Calculated properties

| formula | symmetry | functional | remark | result |
|---|---|---|---|---|
| ordered Mg2In2.5Ga0.5 | No. 123 | PBEsol | - | lowest zone-center optical phonon frequency (negative if imaginary) 23.42 1/cm |
| Sn4Zn | No. 68 | r²SCAN | doubtful | density of states N(E) averaged over approximately E_F ± 0.2 eV 0.381 states/eV per atom |